Simulation summary

| Compound | Symmetry | System | Method | Remark | Result | measured |
|---|---|---|---|---|---|---|
| Zr$_{5}$GaCdIn | No. 46 | - | PET-OMat-S (machine-learned potential) | - | compression modulus 96 GPa | - |
| ScHfPd$_{6}$ | No. 123 | nickel-on-palladium substitution (Ni$_{\mathrm{Pd}}$) (next to 4 Hf and 8 Pd), on 1 of 24 sublattice sites | r2SCAN+rVV10 | doubtful: the average over energy may be far from the value at the Fermi level itself, and can even change the other way | density of states N(E) averaged over approximately E$_{F}$ ± 0.4 eV 0.354 states/eV per atom | - |
| GaP | No. 136 | (001) facet, 5.8 Å slab | PBEsol+D3 | - | conduction band minimum below the vacuum level 4.72 eV | GaP (F-43m): electron affinity = 4 eV (300 K) |
| Ti$_{3}$TaRu$_{2}$ | No. 123 | zirconium-on-tantalum substitution (Zr$_{\mathrm{Ta}}$), on 1 of 4 sublattice sites | PET-OMAD-S (machine-learned potential) | - | energy of substitution 0.15 eV | - |
| Ag$_{3}$In | No. 194 | lead-on-indium substitution (Pb$_{\mathrm{In}}$), on 1 of 6 sublattice sites | r2SCAN+SOC | - | density of states N(E) averaged over approximately E$_{F}$ ± 0.4 eV 0.303 states/eV per atom | - |
| TaNb$_{2}$Al | No. 123 | - | r2SCAN+SOC | - | density of states N(E) averaged over approximately E$_{F}$ ± 0.2 eV 0.601 states/eV per atom | - |
| delafossite PdCoO$_{2}$ | - | neutral cobalt antisite on the palladium site (Co$_{\mathrm{Pd}}$), 28-atom supercell | PBEsol+SOC | - | density of states N(E) averaged over approximately E$_{F}$ ± 0.4 eV 0.508 states/eV per atom; cell spin magnetic moment 1.609 Bohr magnetons; maximum spin magnetic moment on a single atom 1.602 Bohr magnetons; maximum absolute m$_{orb}$ over all atomic sites 0.238 Bohr magnetons | - |
| AgLiMnAsTe$_{4}$ | No. 82 | - | TM | - | density of states N(E) averaged over approximately E$_{F}$ ± 0.4 eV 0.262 states/eV per atom; spin polarization around the Fermi energy 40.17 %; maximum spin magnetic moment on a single atom 3.890 Bohr magnetons | - |
| TaTe$_{4}$ | No. 15 | silver-on-tantalum substitution (Ag$_{\mathrm{Ta}}$), on 1 of 6 sublattice sites | HISS+SOC | - | computed largest eigenvalue gap in the neighborhood of the Fermi level 0.362 eV; computed energy separation between the highest filled and lowest empty states 0.362 eV | undoped TaTe4 (phase not stated): band gap = 0 eV (metallic, no gap) |
| V$_{2}$Ru | No. 63 | (001) facet, 10.5 Å slab | MS1 | - | density of states N(E) averaged over approximately E$_{F}$ ± 0.2 eV 0.950 states/eV per atom | - |
| Ag$_{2}$ZnSnS$_{4}$ | No. 121 | manganese-on-silver substitution (Mn$_{\mathrm{Ag}}$), on 1 of 8 sublattice sites | HSE06 | doubtful: the moment doesn't fit the electron count, so bands are partly filled on this k-mesh | computed largest eigenvalue gap in the neighborhood of the Fermi level 1.100 eV; computed energy separation between the highest filled and lowest empty states 0.000 eV; cell spin magnetic moment 4.75 Bohr magnetons; maximum spin magnetic moment on a single atom 4.450 Bohr magnetons | - |
| RuNi4Al5 | C2/m | (100) surface, 11.8 Å film | WC | - | density of states N(E) averaged over approximately E$_{F}$ ± 0.2 eV 0.437 states/eV per atom | - |